DFT results

According to transition-state theory on r2SCAN+rVV10, the reaction SiH2I2 → SiH2I* + I* at a full inhibitor layer of butanethiol (bound by BuSH → C4H9S* + ½ H2; 5.6 per nm²), less one molecule per cell, on clean TiN(100) (in-plane cell area 1.78 nm², pressure of the gas 10 Pa) (remark: not checked against measurements; from a constrained structure, not a true saddle; the reference layer relaxed to a lower form; the top may be a constrained point on the way into the layer; with estimated vibrations) has an Arrhenius activation energy referenced to the adsorbed state at 400 °C of 0.44 eV, a log10(A / s⁻¹) for the reaction from the adsorbed state at 400 °C of 12.2, a log10 k_fwd (k_fwd in s⁻¹, adsorbed reactant) at 400 °C of 8.9, a log10 of the reverse rate constant in s⁻¹ at 400 °C of 7.0 and a log10 of the forward turnover frequency in s⁻¹ at 400 °C, neglecting the reverse reaction of -1.9.
According to transition-state theory on HSE06-D3(BJ)//r2SCAN+rVV10, the reaction N-H* + SiH4 → N-SiH3* + H2 on amorphous Si3N4 with surface densities of 4.3 NH2 and 4.3 NH per nm² (in-plane cell area 1.16 nm², pressure of the gas 10 Pa) (remark: r2SCAN+rVV10 missed its lab check on sticking probabilities; its edge-sharing tetrahedra may be unusually reactive; one patch of a glass that a learned potential made; the saddle may be that of another motion; the slab has a lower form) has an Arrhenius activation energy referenced to the adsorbed state at 250 °C of 1.44 eV, a log10 k_fwd (k_fwd in s⁻¹, adsorbed reactant) at 250 °C of -2.9, a log10 of the reverse rate constant in s⁻¹ at 250 °C of -8.0 and a log10 of the fraction of impinging molecules that react at 250 °C of -14.0.
According to transition-state theory on rev-vdW-DF2//r2SCAN+rVV10, the reaction O-H* + HfCp(NMe2)3 → O-Hf(C5H5)(NMe2)2* + HNMe2 (HfCp(NMe2)3 = (cyclopentadienyl)tris(dimethylamido)hafnium) at a full inhibitor layer of aniline (bound by aniline + OH* → C6H6N* + H2O; 4.2 per nm²), less one molecule per cell, on a-HfO2 (6.7 OH/nm²) (in-plane cell area 1.19 nm², pressure of the gas 10 Pa) (remark: not checked against measurements; a surface atom is drawn up, over an unknown barrier; an unconfirmed saddle; one patch of a glass that a learned potential made; with estimated vibrations) has an Arrhenius activation energy referenced to the adsorbed state at 250 °C of 1.48 eV, a log10 k_fwd (k_fwd in s⁻¹, adsorbed reactant) at 250 °C of -4.0, a log10 of the reverse rate constant in s⁻¹ at 250 °C of 12.7 and a log10 of the fraction of impinging molecules that react at 250 °C of -17.2.
At the transition-state theory on optB88-vdW//r2SCAN+rVV10 level, the reaction [C2H3O2]* + Mo(C6H6)2 → [C2H3O2]Mo(C6H6)* + C6H6 at a full inhibitor layer of acetic acid (bound by AcOH + OH* → C2H3O2* + H2O; 3.4 per nm²), less one molecule per cell, on a-SiO2 (4.1 OH/nm²) (in-plane cell area 1.45 nm², pressure of the gas 10 Pa) (remark: not checked against measurements; from a constrained structure, not a true saddle; one patch of a glass that a learned potential made; the slab has a lower form; with estimated vibrations) shows an Arrhenius activation energy referenced to the adsorbed state at 250 °C of 1.52 eV and a log10 k_fwd (k_fwd in s⁻¹, adsorbed reactant) at 250 °C of -2.6.
At the transition-state theory on optB88-vdW//r2SCAN+rVV10 level, the reaction HfCpCl3 → C5H4Cl3Hf* + H* (by C-H scission; HfCpCl3 = trichloro(cyclopentadienyl)hafnium) on bare W(110) (1.13 nm² cell, gas at 10 Pa) (remark: r2SCAN+rVV10 missed its lab check on sticking probabilities; a lower path may exist; the adsorbed molecule has a nearly broken bond; with estimated vibrations) shows an Arrhenius activation energy referenced to the adsorbed state at 250 °C of 0.52 eV and a log10 k_fwd (k_fwd in s⁻¹, adsorbed reactant) at 250 °C of 7.7.
At the transition-state theory on r2SCAN+rVV10 level, the reaction Hf(NMe2)4 → C8H23HfN4* + H* (by C-H scission, on the surface's metal atoms; Hf(NMe2)4 = tetrakis(dimethylamido)hafnium) on Mo(110), with half a layer of O in threefold hollows (2×1) (1.12 nm² cell, gas at 10 Pa) (remark: this method missed its lab check on sticking probabilities; a lower path may exist; crowded by its periodic images; other bonds change too; the adsorbed molecule has a nearly broken bond; with estimated vibrations) shows an Arrhenius activation energy referenced to the adsorbed state at 250 °C of 0.82 eV, a log10(A / s⁻¹) for the reaction from the adsorbed state at 250 °C of 12.6 and a log10 k_fwd (k_fwd in s⁻¹, adsorbed reactant) at 250 °C of 4.7.
At the transition-state theory on rev-vdW-DF2//r2SCAN+rVV10 level, the reaction [C2H3O2]* + RuCpEt(CO)2 → [C2H3O2]Ru(C5H5)Et(CO)* + CO (RuCpEt(CO)2 = dicarbonyl(cyclopentadienyl)(ethyl)ruthenium) at a full inhibitor layer of acetic acid (bound by AcOH → C2H3O2* + ½ H2; 7.6 per nm²) on clean (0001) surface of ruthenium (in-plane cell area 1.57 nm², pressure of the gas 10 Pa) (remark: not checked against measurements; a higher saddle may lie on the way; an unconfirmed saddle; with estimated vibrations) shows an Arrhenius activation energy referenced to the adsorbed state at 250 °C of 2.95 eV, a log10 k_fwd (k_fwd in s⁻¹, adsorbed reactant) at 250 °C of -17.4, a log10 of the reverse rate constant in s⁻¹ at 250 °C of 7.1 and a log10 of the fraction of impinging molecules that react at 250 °C of -32.6.
At the transition-state theory on r2SCAN+rVV10 level, the reaction O-H* + SiMe2(C2H4CF3)(NMe2) → O-SiMe2(C2H4CF3)* + HNMe2 (SiMe2(C2H4CF3)(NMe2) = (dimethylamino)dimethyl(3,3,3-trifluoropropyl)silane) on a-Al2O3 (7.2 OH/nm²) (in-plane cell area 1.11 nm², pressure of the gas 10 Pa) (remark: this method missed its lab check on sticking probabilities; a higher saddle may lie on the way; one patch of a glass that a learned potential made; the saddle covers only part of the step; the slab has a lower form) shows an Arrhenius activation energy referenced to the adsorbed state at 250 °C of 0.80 eV, a log10(A / s⁻¹) for the reaction from the adsorbed state at 250 °C of 11.5, a log10 k_fwd (k_fwd in s⁻¹, adsorbed reactant) at 250 °C of 3.7, a log10 of the reverse rate constant in s⁻¹ at 250 °C of 12.4 and a log10 of the fraction of impinging molecules that react at 250 °C of -4.8.
According to transition-state theory on ωB97M-V//r2SCAN+rVV10, the reaction O-H* + Ru(tmm)(CO)3 → O-Ru(CO)3(tmm·H)* (Ru(tmm)(CO)3 = tricarbonyl(trimethylenemethane)ruthenium) on a-Ta2O5 (4.7 OH/nm²) (in-plane cell area 1.27 nm², pressure of the gas 10 Pa) (remark: r2SCAN+rVV10 missed its lab check on sticking probabilities; a lower path may exist; one patch of a glass that a learned potential made; the slab has a lower form) has an Arrhenius activation energy referenced to the adsorbed state at 250 °C of 1.16 eV, a log10 k_fwd (k_fwd in s⁻¹, adsorbed reactant) at 250 °C of 1.7, a log10 of the reverse rate constant in s⁻¹ at 250 °C of 3.1 and a log10 of the forward turnover frequency in s⁻¹ at 250 °C, neglecting the reverse reaction of -2.6.
According to transition-state theory on r2SCAN+rVV10, the reaction HfCl4 → HfCl3* + Cl* at a full inhibitor layer of pyridine (bound by pyridine → C5H4N* + H*; 3.8 per nm²), less one molecule per cell, on bare C54-TiSi2(001) slab (in-plane cell area 1.57 nm², pressure of the gas 10 Pa) (remark: not checked against measurements; a higher saddle may lie on the way; the slab has a lower form; with estimated vibrations) has an Arrhenius activation energy referenced to the adsorbed state at 250 °C of 0.62 eV, a log10(A / s⁻¹) for the reaction from the adsorbed state at 250 °C of 13.1, a log10 k_fwd (k_fwd in s⁻¹, adsorbed reactant) at 250 °C of 7.1, a log10 of the reverse rate constant in s⁻¹ at 250 °C of 12.5 and a log10 of the forward turnover frequency in s⁻¹ at 250 °C, neglecting the reverse reaction of 2.0.
At the transition-state theory on HSE06-D3(BJ)//r2SCAN+rVV10 level, the reaction Cl* + B2H6 → H* + B2H5Cl on Cl-terminated Si0.5Ge0.5(100)-(2×1) (one Cl per dimer atom) (in-plane cell area 1.22 nm², pressure of the gas 10 Pa) (remark: r2SCAN+rVV10 missed its lab check on sticking probabilities; a lower path may exist; one random arrangement of the alloy) shows an Arrhenius activation energy referenced to the adsorbed state at 250 °C of 1.65 eV, a log10 k_fwd (k_fwd in s⁻¹, adsorbed reactant) at 250 °C of -4.8, a log10 of the reverse rate constant in s⁻¹ at 250 °C of 0.4 and a log10 of the fraction of impinging molecules that react at 250 °C of -18.0.